When YSc2In (I-4m2, No. 119) is calculated with r2SCAN meta-GGA, the absorption of a small sphere in water (400 to 700 nm) is 21 μm²/μm³ and the absorption of a small sphere in water (700 to 1350 nm) is 5.6 μm²/μm³.
When Ba2Te3 (I41/amd, No. 141) is calculated with r²SCAN+rVV10, the absorption of a small sphere in water (400 to 700 nm) is 5.1 μm²/μm³ and the absorption of a small sphere in water (700 to 1350 nm) is 25 μm²/μm³.
We ran r2SCAN meta-GGA on Ba4CdIn (P4/mmm, No. 123) and found that its absorption of a small sphere in water (400 to 700 nm) is 39 μm²/μm³ and its absorption of a small sphere in water (700 to 1350 nm) is 8.6 μm²/μm³.
When TaNb4B6 (Cmmm, No. 65) is calculated with r2SCAN meta-GGA, the absorption of a small sphere in water (400 to 700 nm) is 14 μm²/μm³ and the absorption of a small sphere in water (700 to 1350 nm) is 5.3 μm²/μm³.
We ran r2SCAN meta-GGA on LaCu4P2 (R-3m) and found that its absorption of a small sphere in water (400 to 700 nm) is 13 μm²/μm³ and its absorption of a small sphere in water (700 to 1350 nm) is 4.8 μm²/μm³.
We ran r2SCAN meta-GGA on TaV5C3 (C2/m, No. 12) and found that its absorption of a small sphere in water (400 to 700 nm) is 13 μm²/μm³ and its absorption of a small sphere in water (700 to 1350 nm) is 5.1 μm²/μm³.
When Sr6Rh2Pd (P-31m, No. 162) is calculated with r2SCAN meta-GGA, the absorption of a small sphere in water (400 to 700 nm) is 35 μm²/μm³ and the absorption of a small sphere in water (700 to 1350 nm) is 8.1 μm²/μm³.
When LaPdAlSi2 (I-4m2) is calculated with r2SCAN meta-GGA, the absorption of a small sphere in water (400 to 700 nm) is 12 μm²/μm³ and the absorption of a small sphere in water (700 to 1350 nm) is 5.5 μm²/μm³.
When CaMg5Sn6 (C2/m, No. 12) is calculated with r2SCAN meta-GGA, the absorption of a small sphere in water (400 to 700 nm) is 9.7 μm²/μm³ and the absorption of a small sphere in water (700 to 1350 nm) is 3.0 μm²/μm³.
When SrMgNi8Sn4 (I422, No. 97) is calculated with r2SCAN meta-GGA, the absorption of a small sphere in water (400 to 700 nm) is 21 μm²/μm³ and the absorption of a small sphere in water (700 to 1350 nm) is 7.2 μm²/μm³.
We ran r2SCAN meta-GGA on ZrSnS2 (P63/mmc, No. 194) and found that its absorption of a small sphere in water (400 to 700 nm) is 22 μm²/μm³ and its absorption of a small sphere in water (700 to 1350 nm) is 7.8 μm²/μm³.
When ScCoRh2C (P4/mmm, No. 123) is calculated with r2SCAN meta-GGA, the absorption of a small sphere in water (400 to 700 nm) is 11 μm²/μm³ and the absorption of a small sphere in water (700 to 1350 nm) is 4.0 μm²/μm³.
We ran r2SCAN meta-GGA on Pd2PtZn5 (I4/mmm) and found that its absorption of a small sphere in water (400 to 700 nm) is 28 μm²/μm³ and its absorption of a small sphere in water (700 to 1350 nm) is 2.3 μm²/μm³.
We ran r2SCAN meta-GGA on Ca2MgAg3 (P63/mmc, No. 194) and found that its absorption of a small sphere in water (400 to 700 nm) is 42 μm²/μm³ and its absorption of a small sphere in water (700 to 1350 nm) is 2.5 μm²/μm³.
We ran r2SCAN meta-GGA on PdAu8Zn2 (C2/m) and found that its absorption of a small sphere in water (400 to 700 nm) is 27 μm²/μm³ and its absorption of a small sphere in water (700 to 1350 nm) is 2.4 μm²/μm³.
When Fe2CoInN (P4/mmm, No. 123) is calculated with r2SCAN meta-GGA, the absorption of a small sphere in water (400 to 700 nm) is 13 μm²/μm³ and the absorption of a small sphere in water (700 to 1350 nm) is 6.0 μm²/μm³.
When Sm-type Dy is calculated with r2SCAN meta-GGA, the absorption of a small sphere in water (400 to 700 nm) is 17 μm²/μm³ and the absorption of a small sphere in water (700 to 1350 nm) is 5.1 μm²/μm³.
When Sr2CaPd3Sb4 (P-4m2) is calculated with r²SCAN+rVV10, the absorption of a small sphere in water (400 to 700 nm) is 18 μm²/μm³ and the absorption of a small sphere in water (700 to 1350 nm) is 11 μm²/μm³.
When CoMn5S8 (F-43m, No. 216) is calculated with r2SCAN meta-GGA, the absorption of a small sphere in water (400 to 700 nm) is 14 μm²/μm³ and the absorption of a small sphere in water (700 to 1350 nm) is 10 μm²/μm³.
We ran r2SCAN meta-GGA on RuGa6 (Cmcm, No. 63) and found that its absorption of a small sphere in water (400 to 700 nm) is 7.7 μm²/μm³ and its absorption of a small sphere in water (700 to 1350 nm) is 2.8 μm²/μm³.
We ran r2SCAN meta-GGA on ordered Mg0.125Zn0.875 (Fm-3m, No. 225) and found that its absorption of a small sphere in water (400 to 700 nm) is 5.6 μm²/μm³ and its absorption of a small sphere in water (700 to 1350 nm) is 0.50 μm²/μm³.
We ran r2SCAN meta-GGA on Hf6RhAs2 (P-62m) and found that its absorption of a small sphere in water (400 to 700 nm) is 14 μm²/μm³ and its absorption of a small sphere in water (700 to 1350 nm) is 4.0 μm²/μm³.
When Hf3CoRu2 (P4/mmm) is calculated with r2SCAN meta-GGA, the absorption of a small sphere in water (400 to 700 nm) is 10 μm²/μm³ and the absorption of a small sphere in water (700 to 1350 nm) is 4.9 μm²/μm³.
We ran r2SCAN meta-GGA on Mo2Zn9Ga3 (P-3m1) and found that its absorption of a small sphere in water (400 to 700 nm) is 7.5 μm²/μm³ and its absorption of a small sphere in water (700 to 1350 nm) is 7.9 μm²/μm³.